First-principles data

DFT-PBEsol predicts that Pt2GaSi (P21/m, monoclinic) has a θD from elastic constants of 306.5 K.